Simulation summary

r2SCAN meta-GGA gives Na4Sc3NpS8 (space group R-3m) an average volume of sodium atoms by Bader partitioning of 9.2 Å³, an average volume of scandium atoms by Bader partitioning of 10.4 Å³, an average volume of neptunium atoms by Bader partitioning of 19.8 Å³ and an average volume of sulfur atoms by Bader partitioning of 31.3 Å³.